Calculated properties

rev-vdW-DF2 with spin-orbit coupling run on 1L-MoS₂ on polar 1L-Al₂Se₃ (α-In₂Se₃ type), 2×2/√3×√3 interface, twist θ = 30°, polar sheet strained to commensurability, its P away from MoS₂, contact on its CN = 6 side (remark: not checked against measurements) finished: VBM energy difference ΔE_VBM (MoS₂ minus polar layer) = 0.244 eV, valence band maximum of MoS₂ relative to the vacuum level below the polar layer = -4.203 eV, CBM offset ΔE_CBM of MoS₂ referenced to the polar layer = 0.600 eV, conduction-band minimum (CBM) energy of MoS₂, with the vacuum level below the polar layer set to zero = -2.522 eV
HSE06 run on stack of HfO2/SiO2 on Si(001) (model 2), interface 4, the lower (001) face of Si against SiO2 (remark: one small model of the interface; this method missed its lab check) finished: ΔE_V = E_V(Si) − E_V(a-SiO₂) = 3.72 eV, CB offset for electrons in silicon at the barrier of amorphous SiO₂, E_C(a-SiO₂) − E_C(Si) = 2.63 eV
r2SCAN run on amorphous ZrO₂/amorphous Al₂O₃ heterostructure, IF1 (remark: one small model of the interface; the same calculation in HSE06 missed its lab check) finished: valence band discontinuity, E_v of amorphous ZrO₂ minus E_v of amorphous Al₂O₃ = -0.04 eV, E_CBM(a-Al₂O₃) − E_CBM(a-ZrO₂) = 0.41 eV
r2SCAN run on stack of nitrided SiO2 on 4H-SiC(11-20), IF2 (remark: one small model of the interface; the same calculation in HSE06 missed its lab check) finished: valence band offset (VBM of 4H-SiC less that of amorphous SiO2) = 2.16 eV, conduction band offset (CBM of amorphous SiO2 less that of 4H-SiC) = 1.60 eV
HISS run on Si₃N₄ on (111)-oriented silicon, IF1 (remark: one small model of the interface; the same calculation in HSE06 missed its lab check) finished: ΔE_V = E_V(Si) − E_V(a-Si₃N₄) = 1.78 eV, CB offset for electrons in silicon at the barrier of amorphous Si₃N₄, E_C(a-Si₃N₄) − E_C(Si) = 2.09 eV
optB86b-vdW run on 1L-HfSe₂ on polar 1L-In₂S₃ (α-In₂Se₃ type), 1×1 HfSe₂ on the octahedral side of a 1×1 polar layer, the latter strained to match with its dipole pointing away from the interface (remark: not checked against measurements; rough, as the gap is nearly or fully closed) finished: VBM energy difference ΔE_VBM (HfSe₂ minus polar layer) = 1.202 eV, valence band maximum of HfSe₂ relative to the vacuum level below the polar layer = -4.258 eV, CBM offset ΔE_CBM of HfSe₂ referenced to the polar layer = 0.389 eV, conduction-band minimum (CBM) energy of HfSe₂, with the vacuum level below the polar layer set to zero = -3.812 eV
rev-vdW-DF2 with spin-orbit coupling run on monolayer PtS2 on a polar monolayer of CuInP2S6, √3×√3 on 1×1 cells, rotated by 30°, the polar layer strained to fit, the polar layer's dipole away from PtS2, which lies on its side without the Cu (remark: not checked against measurements) finished: VBM energy difference ΔE_VBM (PtS₂ minus polar layer) = 0.305 eV, valence band maximum of PtS₂ relative to the vacuum level below the polar layer = -5.718 eV, CBM offset ΔE_CBM of PtS₂ referenced to the polar layer = 0.291 eV, conduction-band minimum (CBM) energy of PtS₂, with the vacuum level below the polar layer set to zero = -4.174 eV
HSE06 run on SiO₂ on (001)-oriented silicon, IF2 (remark: one small model of the interface; this method missed its lab check) finished: ΔE_V = E_V(Si) − E_V(a-SiO₂) = 3.86 eV, CB offset for electrons in silicon at the barrier of amorphous SiO₂, E_C(a-SiO₂) − E_C(Si) = 2.48 eV
TASK run on a stack of SiO2 on Si0.75Ge0.25(001) strained to Si, interface 1 (remark: one small model of the interface; the alloy is an ordered stand-in; the same calculation in HSE06 missed its lab check) finished: height of the Si₀.₇₅Ge₀.₂₅ valence band maximum above that of amorphous SiO₂ = 3.57 eV, conduction band offset, E_C(a-SiO₂) − E_C(Si₀.₇₅Ge₀.₂₅) = 4.09 eV
TASK run on amorphous La₂O₃/amorphous SiO₂ heterostructure, IF2 (remark: one small model of the interface; the same calculation in HSE06 missed its lab check) finished: valence band discontinuity, E_v of amorphous La₂O₃ minus E_v of amorphous SiO₂ = 2.23 eV, E_CBM(a-SiO₂) − E_CBM(a-La₂O₃) = 1.41 eV
HSE06 run on a stack of pseudomorphic GaP on Si(001), interface 2 (remark: this method missed its lab check) finished: valence band offset (VBM of Si less that of GaP) = 0.75 eV
TASK run on a stack of amorphous HfO2 on amorphous SiO2 (model 2), interface 2 (remark: one small model of the interface; the same calculation in HSE06 missed its lab check) finished: valence band discontinuity, E_v of amorphous HfO₂ minus E_v of amorphous SiO₂ = 0.51 eV, E_CBM(a-SiO₂) − E_CBM(a-HfO₂) = 2.66 eV
r2SCAN run on amorphous Hf₀.₅Zr₀.₅O₂/amorphous SiO₂ heterostructure, IF2 (remark: one small model of the interface; the same calculation in HSE06 missed its lab check) finished: valence band discontinuity, E_v of amorphous Hf₀.₅Zr₀.₅O₂ minus E_v of amorphous SiO₂ = 0.40 eV, E_CBM(a-SiO₂) − E_CBM(a-Hf₀.₅Zr₀.₅O₂) = 1.74 eV
HSE06 run on GeO₂ on (001)-oriented germanium, IF1 (remark: one small model of the interface; this method missed its lab check) finished: ΔE_V = E_V(Ge) − E_V(a-GeO₂) = 3.55 eV, CB offset for electrons in germanium at the barrier of amorphous GeO₂, E_C(a-GeO₂) − E_C(Ge) = 0.97 eV
TASK run on stack of Al2O3 on Ga-terminated GaAs(001), interface 2, the lower cation-terminated (001) face of GaAs against Al2O3 (remark: one small model of the interface; the same calculation in HSE06 missed its lab check) finished: height of the GaAs valence band maximum above that of amorphous Al₂O₃ = 2.32 eV, conduction band offset, E_C(a-Al₂O₃) − E_C(GaAs) = 2.24 eV
HISS run on amorphous Al₂O₃/amorphous In₃GaZn₂O₈ heterostructure, IF1 (remark: one small model of the interface; the same calculation in HSE06 missed its lab check) finished: valence band discontinuity, E_v of amorphous In₃GaZn₂O₈ minus E_v of amorphous Al₂O₃ = -0.09 eV, E_CBM(a-Al₂O₃) − E_CBM(a-In₃GaZn₂O₈) = 3.41 eV